Compound  Space group  Case  Theory  Remark  Total spin moment per cell [Bohr magnetons]  Maximum spin magnetic moment on a single atom [Bohr magnetons]
NaLiNb2O6  R3  neutral Li-on-Nb antisite (site 1 of 2), 40-atom cell  SCAN  -  4  0.721
ordered Sr0.5Ca0.5O  R-3m, No. 166  N_O center, 1 in 14  PBE  -  1  0.914
KBBF (Be2KBO3F2)  -  neutral V_Be center, 36-atom cell  revPBE  -  2  0.254
Mg2GeSiO6  R3  neutral Mg vacancy (site 2 of 2), 40-atom cell  PBE  -  2  0.258
In2Ga3AlP6  Cm  Cd substituting for In (site 2 of 2), 16.7% Cd  PBE  doubtful  0.354  0.038
InGaAl2O6  P-3m1  Ti substituting for Al, 1 in 8  PBEsol  doubtful: the moment doesn't fit the electron count, so bands are partly filled on this k-mesh  0.682  0.489
GeSi5N8  I-4  Bi substituting for Si (site 1 of 2), 1 in 10  PBE+D3(BJ)  -  0.981  0.182
SnSr2S4  Ama2, No. 40  neutral V_Sr center (8-fold site), 28-atom cell  r2SCAN  -  2.001  0.169